Simulation summary

Ba6PdTi2O11 [Immm] was studied in r2SCAN+rVV10 with independent particles and HSE06's gap, at 589 nm, where its Δn at 589 nm (for hν < direct E_g) equals 0.104 and its refractive index n at 589 nm (below the direct band gap) equals 2.20. Within r2SCAN meta-GGA, the CuNdSb₂(113) surface [P4/nmm] is found to have a surface energy γ of 0.83 J/m². BePtS₂ [P4̄m2] was studied in r2SCAN meta-GGA, where its total magnetic moment per atom equals 0.00 Bohr magnetons per atom. AuCuI₄Zn [I4̄] was studied in DD-r2SCANH with spin-orbit coupling, where its energy by which the lowest direct gap exceeds the band gap with the DD-r2SCANH functional equals 0.00 eV.